First-principles data

[r2SCAN meta-GGA] YHfSn (space group P4/nmm, #129): bulk elastic modulus = 82 GPa
[r2SCAN meta-GGA] ScTa5C5 (space group C2/m, #12): bulk elastic modulus = 279 GPa